First-principles data

Within r2SCAN, Al-site B (B_Al) in GaAl7N8 (space group Cm, #8) (an ordered alloy, on the 4b site with 4 N neighbours at a mean 1.89 Å) is found to have a r_min(B–N), charge state q = +1 of 1.61 Å and an off-centre displacement of the B atom at charge +1 of 0.09 Å.
Interstitial B in alpha-Si3N4 (space group P31c) was studied in DD-RSH-CAM, where its r_min(B–N), charge state q = +3 equals 1.51 Å, its r_min(B–N), charge state q = +2 equals 1.61 Å, its r_min(B–N), charge state q = -1 equals 1.47 Å, its r_min(B–N), charge state q = -3 equals 1.57 Å and its r_min(B–Si), charge state q = -5 equals 1.90 Å.
Within HSE06, an interstitial B atom (B_i) in Ta3N5 (space group Cmcm, #63) is found to have a r_min(B–N), charge state q = +3 of 1.47 Å.
B on Ga's site in wurtzite GaN (space group P63mc) was studied in DD-RSH-CAM, where its r_min(B–N), charge state q = 0 equals 1.66 Å and its off-centre displacement of the B atom at charge 0 equals 0.01 Å.
Within DD-RSH-CAM, interstitial B in YAl3N4 (space group Cm) (an ordered alloy) is found to have a r_min(B–N), charge state q = +1 of 1.27 Å, a r_min(B–N), charge state q = 0 of 1.36 Å, a r_min(B–N), charge state q = -1 of 1.42 Å and a r_min(B–N), charge state q = -2 of 1.44 Å.
Within DD-RSH-CAM, Si-site B (B_Si) in Si2CN4 (space group Aea2, #41) is found to have a r_min(B–N), charge state q = +1 of 1.50 Å, an off-centre displacement of the B atom at charge +1 of 0.10 Å, a r_min(B–N), charge state q = 0 of 1.48 Å, an off-centre displacement of the B atom at charge 0 of 0.69 Å, a r_min(B–N), charge state q = -1 of 1.57 Å and an off-centre displacement of the B atom at charge -1 of 0.06 Å.